Computed values

Q: What does HSE06 give for N vacancy close to the GaN(0001)/Al2SiO5 interface (0.8 Å into the GaN from interface 2, the N face, (000-1), of GaN against Al2SiO5, at a site bonded to 3 Ga + 1 Si) (remark: one site in one model; one charge is only metastable; includes a wider rearrangement of the stack; this method missed its lab check)?
A: The +1/-1 CTL referenced to the VBM of amorphous Al2SiO5 is 4.36 eV, the EC − Et (+1/-1, a-Al2SiO5) is 1.36 eV, the E(0/-1) − EV, with EV of GaN is 3.33 eV, the energy from the 0/-1 defect transition level up to the GaN CBM is -0.12 eV, the 0/-1 CTL referenced to the VBM of amorphous Al2SiO5 is 4.28 eV and the EC − Et (0/-1, a-Al2SiO5) is 1.43 eV.